Simulation summary

## LaNi2GeAs [I4mm, No. 107]
r2SCAN results
total magnetic moment per atom: 0.00 μ_B/atom

## Tm3Al5O12 [Ia-3d]
r2SCAN results
remark: 4f moments left out
total magnetic moment per atom: 0.00 μ_B/atom

## BaY2PdO5 [P4/mbm, No. 127]
r2SCAN results
total magnetic moment per atom: 0.00 μ_B/atom

## V3WAl2C2 [P3m1]
r2SCAN results
total magnetic moment per atom: 0.00 μ_B/atom